At the CCSD(T)//ωB97X-D3(BJ) level, the reaction of SiH2Cl2 with CH3CH2OH to form SiH2ClOCH2CH3 and HCl in the gas phase (remark: the same calculation in ωB97M-V missed its lab check on activation energies; part of the path wasn't followed, so the barrier may be higher) shows an enthalpy barrier at 298 K with respect to the free reactants on the singlet potential energy surface of 34.3 kJ/mol.
At the PW6B95-D3(BJ)//ωB97X-D3(BJ) level, the gas-phase oxygen transfer NbHCp2 + N2O → NbH(O)Cp2 + N2 (remark: the same calculation in ωB97M-V missed its lab check on activation energies; a far lower saddle may exist) shows an activation enthalpy at 298 K relative to the separated reactants on the triplet surface of -32.4 kJ/mol.